Computed values

crystal & space group & case & theory & remark & surface formation energy [J/m^2] & expt. \\
\hline
GdFeO3-type LaTiO₃(001) & - & film 8.3 angstroms in thickness & SevenNet-l3i5 (machine-learned potential) & - & 0.9 & - \\
ordered PtSn₀.₅Si₀.₅(100) & Pmn2₁ & film 5.4 angstroms in thickness & r²SCAN & doubtful: it includes the strain energy of another functional's geometry & 1.3 & - \\
Pd(001) & Fd3̄m & film 8.4 angstroms in thickness & r²SCAN & - & 1.6 & Pd (fcc, Fm-3m): mean surface energy 2.1 J/m² \\
Ni-Cu compound NiCu₅ & P2/m & (001) surface, film 12.5 angstroms in thickness & SevenNet-0 (machine-learned potential) & - & 1.2 & - \\
AgCuAl2O4 & P-6m2 & (11-20) surface, 4.4 Å film & GGA-PBE & - & 1.3 & - \\
Ti3MoN2 & Imm2 & (100) surface, 4.2 Å film & GGA-PBEsol & doubtful: it includes the strain energy of another functional's geometry & 2.1 & - \\
wurtzite AlN(101̄0) & P6₃mc & film 10.8 angstroms in thickness & PBE+D4 & doubtful: it includes the strain energy of another functional's geometry & 2.5 & - \\
ordered Cd₀.₅Zn₀.₅O(112̄0) & R3m & film 3.4 angstroms in thickness & MACE-MPA-0+D3(BJ) (machine-learned potential) & - & 0.8 & - \\
Sr₂HfTiO₆ (strontium hafnium titanium oxide) & I4/m & (100) surface, film 5.7 angstroms in thickness & GGA-PBE & - & 0.9 & - \\
CoCuGeSi(010) & Pmc2₁ & film 11.5 angstroms in thickness & GGA-PBEsol & - & 1.7 & - \\
V2RuCoSi2 & Pmn21 & (100) surface, 5.5 Å film & GGA-PBE & - & 2.6 & - \\
In₂GaP₂As(010) & Imm2 & film 12.2 angstroms in thickness & GGA-PBE & doubtful: it includes the strain energy of another functional's geometry & 0.6 & - \\
CuPt-ordered GaP₀.₅As₀.₅(112̄0) & - & film 8.0 angstroms in thickness & WC & - & 0.7 & - \\
HfNb₂CN₂(001) & Immm & film 4.7 angstroms in thickness & PET-OMat-S (machine-learned potential) & - & 2.0 & - \\
ilmenite NiTiO₃(0001) & R3̄ & film 9.2 angstroms in thickness & PBEsol+U & doubtful: it includes the strain energy of another functional's geometry & 1.1 & - \\
Al₃Sb₂As(112̄0) & P3m1 & film 8.6 angstroms in thickness & GGA-PBE & - & 0.5 & - \\